In6Sb3Te2Se (space group C2/m) was studied in LDA+SOC, where its DOS within ~0.4 eV of E_F equals 0.378 states/eV per atom.

Within TM, ordered PbS1.5Se0.25Te0.25 (space group R3m) (in the unit cell of Sn4S6SeTe) is found to have a DOS within ~0.4 eV of E_F of 0.383 states/eV per atom.

TaAl2F8 (space group C2/m) was studied in rVV10 (remark: doubtful: a missing or small moment may come from starting with too little spin, or none), where its DOS within ~0.4 eV of E_F equals 0.590 states/eV per atom.

Hf3TaV2 (space group P4mm) was studied in rVV10, where its DOS within ~0.4 eV of E_F equals 1.324 states/eV per atom.

Within hybrid DFT (HSE06), NbPd3 (space group Fmmm) is found to have a DOS within ~0.4 eV of E_F of 0.351 states/eV per atom.

ordered GeAs0.75P0.25 (space group I4mm) was studied in DFT (r2SCAN), where its DOS within ~0.4 eV of E_F equals 0.235 states/eV per atom, its highest Γ-point phonon frequency of the simulation cell equals 320.1 cm^-1 and its E_mix (ref. GeP and GeAs, both I4mm) equals 10.05 meV/atom.

Mo8SiGe3 (space group P422) was studied in DFT (LDA), where its DOS within ~0.4 eV of E_F equals 0.822 states/eV per atom.

Within DFT-PBEsol, LaZnAl (space group Imm2) is found to have a DOS within ~0.4 eV of E_F of 0.603 states/eV per atom.

ordered Cd0.75Hg0.25TlCl (space group I-42m) was studied in hybrid DFT (HSE06), where its DOS within ~0.4 eV of E_F equals 0.092 states/eV per atom.

Within r²SCAN+D3(BJ), NbTiS4 (space group P-1) is found to have a DOS within ~0.4 eV of E_F of 0.456 states/eV per atom and a highest Γ-point phonon frequency of the simulation cell of 402.8 cm^-1.

MnP-type IrSi (space group Pnma) was studied in DFT-PBEsol, where its DOS within ~0.4 eV of E_F equals 0.391 states/eV per atom.

Within optPBE-vdW, ordered Ta0.5Nb0.5Co2Al3 (space group I4/mmm) is found to have a DOS within ~0.4 eV of E_F of 0.541 states/eV per atom.

Ta2WN3 (space group P-62c) (in the unit cell of Ta2NbN3) was studied in DFT (r2SCAN), where its DOS within ~0.4 eV of E_F equals 0.361 states/eV per atom.

HfZrNbN3 (space group P63mc) was studied in WC, where its DOS within ~0.4 eV of E_F equals 0.248 states/eV per atom.

rock salt ScS was studied in TM, where its DOS within ~0.4 eV of E_F equals 0.510 states/eV per atom.

GeP (space group C2/m) was studied in r²SCAN+D3(BJ), where its DOS within ~0.4 eV of E_F equals 0.045 states/eV per atom and its highest Γ-point phonon frequency of the simulation cell equals 380.2 cm^-1.